Within r2SCAN, a Ga atom (bonded to 4 O; to 5 O without the defect; 2.82 Å from the defect) at interstitial H (charge -1; as H on metal; nearest metals Ga at 1.5 Å, Ga at 2.2 Å, Ga at 2.8 Å, Ga at 3.1 Å and Ga at 3.7 Å) in amorphous oxide of In and Ga in the atomic ratio 1:2 (remark: not checked against measurements; a learned potential made the glass; usually not the lowest form at this charge; includes a lasting rearrangement of the glass; without the cell's charged background, about 0.2 eV higher per unit of positive charge; with the core hole its sign may differ) is found to have a Ga 1s binding energy shift in the initial-state approximation, relative to the Ga mean in the pristine film of 0.22 eV and an initial-state Ga 1s core-level binding energy shift relative to the same atom in the defect-free structure of 0.03 eV.
A Ga atom (neighbours O at 1.81, 1.85, 1.86 and 1.87 Å; nearest metal Zn at 2.99 Å; 2.36 Å from the defect) at interstitial H (charge +1; as a hydroxyl; nearest metals Ga at 2.4 Å, Zn at 2.4 Å, In at 3.1 Å, Ga at 3.3 Å and Ga at 3.3 Å) in amorphous InGaZnO4 of low density (5.24 g/cm³) was studied in r2SCAN (remark: not checked against measurements; a learned potential made the glass; without the cell's charged background, about 0.2 eV higher per unit of positive charge; with the core hole its sign may differ), where its Ga 1s binding energy shift in the initial-state approximation, relative to the Ga mean in the pristine film equals -0.10 eV and its initial-state Ga 1s core-level binding energy shift relative to the same atom in the defect-free structure equals 0.34 eV.
A Ga atom (bonded to 5 O; to 4 O without the defect; 2.51 Å from the defect) at interstitial H (charge -1; as a hydroxyl; nearest metals Ga at 2.3 Å, Zn at 2.4 Å, Ga at 2.5 Å, Ga at 2.6 Å and Ga at 2.7 Å) in amorphous oxide of Ga and Zn in the atomic ratio 5:1 was studied in r2SCAN (remark: not checked against measurements; a learned potential made the glass; metals trap two of the electrons, and in HSE06 such forms are almost never as stable as charge +1; includes a lasting rearrangement of the glass; without the cell's charged background, about 0.2 eV higher per unit of positive charge; with the core hole its sign may differ), where its Ga 1s binding energy shift in the initial-state approximation, relative to the Ga mean in the pristine film equals 0.37 eV and its initial-state Ga 1s core-level binding energy shift relative to the same atom in the defect-free structure equals 0.08 eV.
Within r2SCAN, a Ga atom (bonded to 4 O; 2.75 Å from the defect) at interstitial H (charge -1; as H on metal; nearest metals Ga at 1.6 Å, Ga at 2.3 Å, Ga at 2.6 Å, Ga at 2.7 Å and Ga at 3.1 Å) in am-Ga2O3 (remark: not checked against measurements; a learned potential made the glass; usually not the lowest form at this charge; includes a lasting rearrangement of the glass; without the cell's charged background, about 0.2 eV higher per unit of positive charge; with the core hole its sign may differ) is found to have a Ga 1s binding energy shift in the initial-state approximation, relative to the Ga mean in the pristine film of 0.18 eV and an initial-state Ga 1s core-level binding energy shift relative to the same atom in the defect-free structure of -0.07 eV.
A Ga atom (bonded to 4 O; to 5 O without the defect; 2.27 Å from the defect) at an O vacancy (charge +2; the missing O was bonded to 2 In, 1 Ga and 1 Zn; nearest metals In at 2.2 Å, Ga at 2.3 Å, In at 2.3 Å, Zn at 2.9 Å and Zn at 3.4 Å) in amorphous In-Ga-Zn-O (In:Ga:Zn = 2:1:3) was studied in r2SCAN (remark: not checked against measurements; a learned potential made the glass; includes a lasting rearrangement of the glass; without the cell's charged background, about 0.2 eV higher per unit of positive charge; with the core hole its sign may differ), where its Ga 1s binding energy shift in the initial-state approximation, relative to the Ga mean in the pristine film equals -0.34 eV and its initial-state Ga 1s core-level binding energy shift relative to the same atom in the defect-free structure equals -0.17 eV.
A Ga atom (bonded to 4 O; 2.50 Å from the defect) at interstitial H (charge +1; as a hydroxyl; nearest metals Zn at 2.4 Å, Ga at 2.4 Å, Ga at 2.5 Å, Ga at 2.5 Å and Zn at 2.6 Å) in amorphous In-Ga-Zn-O (In:Ga:Zn = 1:3:6) was studied in r2SCAN (remark: not checked against measurements; a learned potential made the glass; includes a lasting rearrangement of the glass; without the cell's charged background, about 0.2 eV higher per unit of positive charge; with the core hole its sign may differ), where its Ga 1s binding energy shift in the initial-state approximation, relative to the Ga mean in the pristine film equals 0.24 eV and its initial-state Ga 1s core-level binding energy shift relative to the same atom in the defect-free structure equals -0.04 eV.
A Ga atom (bonded to 4 O; 3.88 Å from the defect) at an O vacancy (charge +2; the missing O was bonded to 2 In and 1 Ga; nearest metals In at 2.2 Å, Ga at 2.9 Å, Zn at 3.2 Å, In at 3.4 Å and Ga at 3.8 Å) in amorphous In-Ga-Zn-O (In:Ga:Zn = 2:1:1) was studied in r2SCAN (remark: not checked against measurements; a learned potential made the glass; without the cell's charged background, about 0.2 eV higher per unit of positive charge; with the core hole its sign may differ), where its Ga 1s binding energy shift in the initial-state approximation, relative to the Ga mean in the pristine film equals 0.28 eV and its initial-state Ga 1s core-level binding energy shift relative to the same atom in the defect-free structure equals 0.11 eV.
A Ga atom (bonded to 4 O; 3.37 Å from the defect) at an O vacancy holding one H (charge -1; as H on metal; the missing O was bonded to 1 Ga and 3 Zn; nearest metals Ga at 1.6 Å, Zn at 1.6 Å, Ga at 2.0 Å, Ga at 3.2 Å and Ga at 3.3 Å) in amorphous In-Ga-Zn-O (In:Ga:Zn = 1:3:2) was studied in r2SCAN (remark: not checked against measurements; a learned potential made the glass; it may ionize in a larger cell; metals trap two of the electrons, and in HSE06 such forms are almost never as stable as charge +1; without the cell's charged background, about 0.2 eV higher per unit of positive charge; with the core hole its sign may differ), where its Ga 1s binding energy shift in the initial-state approximation, relative to the Ga mean in the pristine film equals -0.20 eV and its initial-state Ga 1s core-level binding energy shift relative to the same atom in the defect-free structure equals 0.04 eV.
Within r2SCAN, a Ga atom (bonded to 4 O; to 5 O without the defect; 2.67 Å from the defect) at interstitial H (charge +1; as a hydroxyl; nearest metals Ga at 2.4 Å, Ga at 2.4 Å, Ga at 2.7 Å, Ga at 2.8 Å and Ga at 3.2 Å) in amorphous In-Ga-Zn-O (In:Ga:Zn = 1:2:1) (remark: not checked against measurements; a learned potential made the glass; includes a lasting rearrangement of the glass; without the cell's charged background, about 0.2 eV higher per unit of positive charge; with the core hole its sign may differ) is found to have a Ga 1s binding energy shift in the initial-state approximation, relative to the Ga mean in the pristine film of 0.18 eV and an initial-state Ga 1s core-level binding energy shift relative to the same atom in the defect-free structure of 0.11 eV.
A Ga atom (bonded to 4 O; 2.86 Å from the defect) at interstitial H (charge +1; as a hydroxyl; nearest metals Zn at 2.3 Å, Zn at 2.5 Å, In at 2.7 Å, Ga at 2.9 Å and Ga at 3.0 Å) in amorphous In-Ga-Zn oxide (In:Ga:Zn = 2:2:1) was studied in r2SCAN (remark: not checked against measurements; a learned potential made the glass; includes a lasting rearrangement of the glass; without the cell's charged background, about 0.2 eV higher per unit of positive charge; with the core hole its sign may differ), where its Ga 1s binding energy shift in the initial-state approximation, relative to the Ga mean in the pristine film equals 0.50 eV and its initial-state Ga 1s core-level binding energy shift relative to the same atom in the defect-free structure equals 0.24 eV.
A Ga atom (bonded to 4 O; to 5 O without the defect; 3.66 Å from the defect) at an O vacancy (charge 0; the missing O was bonded to 1 In and 3 Ga; nearest metals Ga at 1.3 Å, In at 2.2 Å, Ga at 2.4 Å, Ga at 3.0 Å and In at 3.5 Å) in amorphous In-Ga oxide (In:Ga = 1:5) was studied in r2SCAN (remark: not checked against measurements; a learned potential made the glass; with the core hole its sign may differ), where its Ga 1s binding energy shift in the initial-state approximation, relative to the Ga mean in the pristine film equals 0.07 eV and its initial-state Ga 1s core-level binding energy shift relative to the same atom in the defect-free structure equals -0.05 eV.
A Ga atom (bonded to 4 O; 3.81 Å from the defect) at an O vacancy (charge +2; the missing O was bonded to 3 In and 1 Zn; nearest metals In at 2.3 Å, In at 2.3 Å, Zn at 2.6 Å, In at 2.6 Å and In at 3.7 Å) in amorphous In-Ga-Zn-O (In:Ga:Zn = 5:1:3) was studied in r2SCAN (remark: not checked against measurements; a learned potential made the glass; without the cell's charged background, about 0.2 eV higher per unit of positive charge; with the core hole its sign may differ), where its Ga 1s binding energy shift in the initial-state approximation, relative to the Ga mean in the pristine film equals 0.31 eV and its initial-state Ga 1s core-level binding energy shift relative to the same atom in the defect-free structure equals 0.00 eV.